The (10$\bar{1}$) facet of Sc$_2$AgNaO$_4$ (#10) was studied in band alignment (HSE06, as a correction to r2SCAN+rVV10) (remark: from the mean of two faces 0.7 eV apart), where its HSE06 limiting barrier height for carriers from InP equals -0.50 eV, its HSE06 valence band offset (hole barrier) from InP at the most stable surface equals -0.50 eV and its HSE06 CBO vs. InP at the lowest-energy facet equals 2.78 eV.